Ni5GeSi (P4/mmm), Ga substituting for Ge, 1 in 4 | MS-PBEl | mean density of states in a window of roughly ±0.4 eV centred on EF: 0.638 states/eV per atom
Y₇Sc₇TeSe₁₃ (#146) | LDA | mean density of states in a window of roughly ±0.4 eV centred on EF: 0.583 states/eV per atom
Ba₄MgAg₂ (#194), Cu_Ag center, 1 of 12 replaced | PBEsol | mean density of states in a window of roughly ±0.4 eV centred on EF: 0.943 states/eV per atom
Ag2Cu3Al2 (P3m1), Pd substituting for Ag (next to 9 Ag and 3 Al), 25% Pd | optB88-vdW | mean density of states in a window of roughly ±0.4 eV centred on EF: 0.282 states/eV per atom